According to HSE, AuGeAs2 (space group C2/m) (at 10 GPa) (remark: without LO-TO splitting) has a top zone-centre optical mode of 264 cm-1.
According to HSE, TiAgAl2 (space group P4/mmm) has a mean density of states in a window of roughly ±0.2 eV centred on E_F of 0.346 states/eV per atom and a mean Fermi velocity ⟨v_F⟩ of 6.262 10⁵ m/s.
According to r²SCAN, GaAl4P2N3 (space group C2) has an E_f of -0.94 eV per atom.
According to PET-OMat-S (machine-learned potential), HgGa2Se2Te2 (space group C2) has a compression modulus of 28 GPa.
According to PET-OMAD-S (machine-learned potential), IrCuZnSn (space group I-4m2) has a second-order elastic constant C44 of 56.91 GPa, a Poisson's ratio from the Hill-averaged bulk and shear moduli of 0.371, a speed of sound (longitudinal, polycrystalline) of 4.236 km/s, a shear sound speed (polycrystalline) of 1.918 km/s and a θ_D^el of 262.8 K.
At the r²SCAN+D3(BJ) level, LaFClI (space group R3m) (remark: doubtful) shows an orientationally averaged effective hole mass (harmonic average) of 0.891 mₑ.
According to HSE, Tl3In2Cl2Br3 (space group Cm) (+2.4% biaxial strain in the (001) plane, other dimensions held) has a computed electronic band gap of 2.72 eV.
According to HSE, NaHgSbTe4 (space group I-4) (remark: doubtful) has an orientationally averaged effective hole mass (harmonic average) of 0.736 mₑ.